Q: What does r²SCAN give for CsAsF6 (R-3, no. 148)?
A: The density is 3.94 g/cm³, the energy above competing phases is -290 meV/atom and the cohesive energy is 3.77 eV/atom.

Task: estimate the AFQMC on cohesion (with the RPA's size correction) result for kyawthuite (BiSbO4) (C2/c, no. 15).
Answer: cohesive energy by AFQMC 4.232 eV per atom and share of the cohesive energy that comes from correlation 59 %

Q: What does r²SCAN give for the (10-14) surface of ordered In0.5Al0.5BO3 (R-3, no. 148)?
A: The surface energy is 0.96 J/m².

Task: estimate the r²SCAN result for Sr2BiOsO6 (C2/m, no. 12).
Answer: formation energy -2.03 eV per atom

Q: What does r²SCAN give for NaBeP (P63/mmc, no. 194)?
A: The theoretical band gap is 1.78 eV.

Task: estimate the r²SCAN result for Sr2CuSi (R3m, no. 160).
Answer: formation energy -0.35 eV per atom

Q: What does r²SCAN+U give for the (1 1 -3) surface of ZrTi2O6 (P1, no. 1)?
A: The surface energy is 1.23 J/m².

Task: estimate the r²SCAN result for the (0 0 1) surface of CaY2O4 (Pnma, no. 62).
Answer: ionization potential 6.03 eV

Q: What does HSE give for NdTa2O6F (Imma, no. 74) (remark: 4f levels left out)?
A: The theoretical band gap is 4.77 eV.

Q: What does r²SCAN give for Sr4Ni3C5 (C2/m, no. 12)?
A: The bulk modulus is 74 GPa.

Task: estimate the GGA-PBEsol result for TiV7 (R-3m).
Answer: density 6.29 g/cm³, energy above competing phases 39 meV/atom and states at Fermi level 1.87 per eV per atom

Q: What does HSE give for Mn2Ti3O8 (R-3m)?
A: The theoretical least direct gap is 2.97 eV, the density is 4.15 g/cm³ and the energy above competing phases is 105 meV/atom.

Q: What does r²SCAN give for ScPdBi (P63/mmc)?
A: The net magnetic moment is 0.00 μB per atom.

Task: estimate the r²SCAN+rVV10 result for Zn4BeS5 (I-4m2).
Answer: shear modulus 40 GPa and Young's modulus 103 GPa

Q: What does diffusion Monte Carlo on cohesion (with LDA's fixed nodes, against r²SCAN) give for Ca2SbH (P4/nmm, no. 129)?
A: The correction by diffusion Monte Carlo to the cohesive energy is -0.15 eV per atom.

Q: What does r²SCAN give for the (0001) surface of GdZnSn (P63/mmc, no. 194)?
A: The work function is 2.36 eV.

Task: estimate the diffusion Monte Carlo on cohesion (with LDA's fixed nodes) result for Sc2(SeO3)3 (P63/m).
Answer: cohesive energy by diffusion Monte Carlo 4.82 eV per atom

Task: estimate the r²SCAN result for RbNi2In9 (P6/mmm, no. 191).
Answer: density 7.07 g/cm³, energy above competing phases 5 meV/atom, cohesive energy 2.83 eV/atom and states at Fermi level 0.28 per eV per atom

Q: What does r²SCAN give for the (1 0 0) surface of Mn3Fe5 (Cmmm, no. 65)?
A: The surface energy is 2.14 J/m².

Task: estimate the r²SCAN result for BaCaCoN2 (C2/m, no. 12).
Answer: density 4.59 g/cm³, energy above competing phases 46 meV/atom and cohesive energy 4.34 eV/atom

Task: estimate the HSE result for Ag2HgGeSe4 (I-42m).
Answer: theoretical least direct gap 0.49 eV

Task: estimate the r²SCAN result for Ba(BrO3)2·H2O (C2/c, no. 15).
Answer: density 3.95 g/cm³, energy above competing phases 98 meV/atom and cohesive energy 3.26 eV/atom
Measurements on it find a density of 3.99 g/cm³ (monoclinic, 298 K).

Q: What does r²SCAN give for YNiC (P42/mmc, no. 131)?
A: The theoretical band gap is 0.00 eV.

Task: estimate the r²SCAN+rVV10 result for BaLaMgRuO6 (I-4).
Answer: net magnetic moment 0.00 μB per atom